We ran PBEsol on Sn substituting for Bi in Mg2InBi (P4/mmm) (1 in 8) and found that its electronic density of states near the Fermi level (within about 0.4 eV) is 0.389 states/eV per atom.
We ran HSE06 on AgCoF4 (010) (Cmmm) (14.5 Å thick film) (remark: not the ground state) and found that its E_surf is 0.13 J/m².
When Ti2Sn (P63/mmc) is calculated with PBEsol+DMFT, the largest paramagnetic-state d-shell local moment at long times is 0.229 μ_B and the largest instantaneous d-shell magnetic moment is 1.695 μ_B.
When In2Ga2STe5 (010) (Cm) (6.2 Å thick film) is calculated with r2SCAN (remark: doubtful: the cells may differ in a second way, such as a distortion that only some of them made, so their differences needn't come from the stated change), the E_surf is 0.33 J/m².
When Hf2ZrTiTe8 (C2/m) is calculated with HSE03, the calculated E_g is 0.00 eV.
When the (010) surface of CdHg4SSe4 (Imm2) (6.5 Å film) is calculated with LDA, the ionization energy is 5.37 eV.
When GaAl3BAs5 (11-20) (R3m) (7.8 Å thick film) is calculated with LDA (remark: doubtful: it includes the strain energy of another functional's geometry), the E_surf is 0.75 J/m².
We ran HSE06 on the (11-20) surface of Ta2AlC (R3m) (9.2 Å film) (remark: doubtful: it includes the strain energy of another functional's geometry) and found that its E_surf is 3.04 J/m².
When a two-dimensional (2D) nanosheet of CoSeBr (Pmmn) (2 ML) is calculated with TASK, the electronic density of states near the Fermi level (within about 0.2 eV) is 0.226 states/eV per atom and the maximum site-projected spin moment is 0.182 μ_B.
We ran PBEsol+SOC on a sheet of MnSnSe4 (C2/m) (2 layers) and found that its electronic density of states near the Fermi level (within about 0.2 eV) is 0.286 states/eV per atom, its maximum site-projected spin moment is 3.024 μ_B and its maximum on-site orbital magnetic moment (absolute value) is 0.036 μ_B.
When MnFeB2 (010) (Amm2) (5.8 Å thick film) is calculated with r2SCAN, the E_surf is 3.27 J/m².
We ran GFN1-xTB (tight binding) on AgCu2I4 (I-4) and found that its electronic density of states near the Fermi level (within about 0.4 eV) is 1.462 states/eV per atom.
When a neutral Ir monovacancy in Sr2CaIr (Pnma) (periodic cell with 32 atoms) is calculated with r2SCAN, the average outward relaxation of the first-neighbor shell around the defect is 0.140 Å and the maximum host-atom displacement Δr_max is 0.216 Å.
When Al3Ga5C6 (Pm) is calculated with PET-OMat-S (machine-learned potential), the compression modulus is 141 GPa.
We ran MS0 on La4Hf3 (I4/mmm) and found that its electronic density of states near the Fermi level (within about 0.4 eV) is 1.279 states/eV per atom.
When Br replacing Se (next to 2 In, 1 Sb and 1 Se) in InSbSe4 (P2/m) (1 in every 16 substituted) is calculated with rVV10, the electronic density of states near the Fermi level (within about 0.4 eV) is 0.565 states/eV per atom.
When TiHfZrTaSe8 (P2/m) is calculated with vdW-DF2, the cell volume per atom is 26.7 Å³ per atom.
When Cu replacing Ru (site 3 of 3) in Ru3Rh3Co (R3m) (with 16.7% copper) is calculated with r2SCAN, the electronic density of states near the Fermi level (within about 0.4 eV) is 1.087 states/eV per atom, the spin polarisation in the vicinity of the Fermi level is -9.22 %, the total magnetization of the cell is 5.384 μ_B and the maximum site-projected spin moment is 2.173 μ_B.
When the (010) surface of Mg5Rh6Te (Cmmm) (6.6 Å film) is calculated with PBEsol, the electron work function is 4.32 eV.
We ran PBEsol on Lu replacing Y in Mg3Y3Rh2Zn (P31m) (1 in every 9 substituted) and found that its electronic density of states near the Fermi level (within about 0.4 eV) is 0.640 states/eV per atom.
We ran HISS on MgHfZrPd (110) (P4mm) (6.9 Å thick film) (remark: doubtful: it includes the strain energy of another functional's geometry) and found that its E_surf is 1.73 J/m².
Experimentally, Cu2CdSiS4 (Pmn21) has a band gap of 2.45 eV (wurtz-stannite, 300 K, indirect). When wurtzite-stannite Cu2CdSiS4 is calculated with HSE03, the calculated widest gap in the density of states around E_F is 2.129 eV and the calculated electronic gap between occupied and empty levels is 2.129 eV.
We ran r2SCAN on CoCu (11-20) (R-3m) (6.2 Å thick film) and found that its net magnetization is 0.94 μB per atom.
We ran PET-MAD-S 1.6 (machine-learned potential) on a neutral Ag monovacancy (site 3 of 3) in Ca4MgAg3 (P4/mmm) (32-atom simulation cell, with respect to the elemental phases) and found that its formation energy is 0.75 eV.